{"formula": "Pb4Sn2SeTe5", "sg": "P3m1", "case": "In substituting for Sn (next to 3 Se and 3 Te), 1 in 6", "xc": "r2SCAN+rVV10", "remark": "doubtful: the moment doesn't fit the electron count, so bands are partly filled on this k-mesh", "total magnetic moment per cell [μ_B]": 0.778, "maximum local spin moment [μ_B]": 0.162}
{"formula": "YNi2Ga", "case": "(11-20)-oriented film, roughly 12 angstroms thick, using the ordered phase's crystallographic axes, outermost gallium atoms replaced by aluminum", "xc": "DFT-PBEsol", "workfunction [eV]": 4.21}